{"formula": "AlH(CH3)2* → Al(CH3)2* + H* over Al-terminated Al3Ta(110) in the presence of 3.6 N(CH3)2 per nm²", "case": "simulation cell of 1.4 nm² in the surface plane", "xc": "optB88-vdW//rev-vdW-DF2", "remark": "the same calculation in rev-vdW-DF2 missed its lab check on clean surfaces' barriers; the layer rearranges into a higher form than its reference, and a lower one may exist", "E_TS − E(separately adsorbed products) [eV]": 0.74}
{"formula": "the reaction HCOOH* → HCO* + OH* on Ru(0001) precovered with 1.3 dmbd per nm²", "case": "1.59 nm² cell, dmbd: 2,3-dimethylbutadiene", "xc": "optB88-vdW//rev-vdW-DF2", "remark": "the same calculation in rev-vdW-DF2 missed its lab check on clean surfaces' barriers; an adsorbed state may be short-lived", "E_TS − E(separately adsorbed products) [eV]": 0.59}
{"formula": "*HCOOH → *COOH + *H on Mo(321) predosed with fluorine to 10.8 atoms nm⁻²", "case": "simulation cell of 1.11 nm² in the surface plane", "xc": "optB88-vdW//rev-vdW-DF2", "remark": "the same calculation in rev-vdW-DF2 missed its lab check on clean surfaces' barriers; the layer rearranges into a higher form than its reference, and a lower one may exist", "E_TS − E(separately adsorbed products) [eV]": 0.67}
{"formula": "SiH2I2* → SiH2I* + I* on Co/Si-terminated CoSi(100) with 3.4 preadsorbed CH2CHCH2 per nm²", "case": "simulation cell of 1.17 nm² in the surface plane", "xc": "rev-vdW-DF2", "remark": "this method missed its lab check on clean surfaces' barriers; the layer rearranges into a higher form than its reference, and a lower one may exist; the barrier may be too high, as the path starts above the reactants' lowest state", "E_TS − E(separately adsorbed products) [eV]": 1.58}
{"formula": "N2H4* dissociation into NH2NH* + H* on the Ir(111) surface at an acac coverage of 3.1 nm⁻²", "case": "1.61 nm² cell, acac: acetylacetonate", "xc": "rev-vdW-DF2", "remark": "this method missed its lab check on clean surfaces' barriers; the layer rearranges into a lower form than its reference; the layer rearranges into a higher form than its reference, and a lower one may exist; the layer has a lower arrangement that the search missed; the barrier may be too high, as the path starts above the reactants' lowest state; the search may have missed a lower arrangement of the layer", "E_TS − E(separately adsorbed products) [eV]": 0.54}
{"formula": "surface step Si2H6* + Br* → SiH3SiH2* + HBr* on the Si-terminated (112) surface of tetragonal MoSi2 with 6.5 pre-adsorbed Br per nm²", "case": "simulation cell of 1.24 nm² in the surface plane", "xc": "RPBE//rev-vdW-DF2", "remark": "the surface itself rearranges; the layer rearranges into a higher form than its reference, and a lower one may exist; the layer has a lower arrangement that the search missed; the barrier may be too high, as the path starts above the reactants' lowest state", "E_TS − E(separately adsorbed products) [eV]": 1.80}
{"formula": "dissociation of adsorbed SiHCl3 into adsorbed SiHCl2 and adsorbed Cl on the Si-terminated (011) surface of IrSi (b < a < c setting) precovered with 19.1 Ir per nm²", "case": "simulation cell of 1.57 nm² in the surface plane", "xc": "rev-vdW-DF2", "remark": "this method missed its lab check on clean surfaces' barriers; an adsorbed state may be short-lived; the surface itself rearranges; the saddle is mainly another motion than the bond's breaking", "E_TS − E(separately adsorbed products) [eV]": 1.77}